First-principles data

(2×1)-reconstructed Si(100) surface with each dimer atom capped by one H, Cl atom (in Cl2OV; bonded to V; one of 2 alike) of the adsorbed product of the step Si-H* + VOCl3 → Si-VOCl2* + HCl, coverage 0.85 per nm²; r²SCAN on r²SCAN+rVV10 geometries (remark: the product may have lower forms; less sure, as electrons probably drifted into a level that the hole pulls down); Bader charge on core-ionised Cl, counting the hole's positive charge: 0.08 e; Bader electrons gained by the adsorbate upon core-hole creation (overestimates the charge transfer): 0.43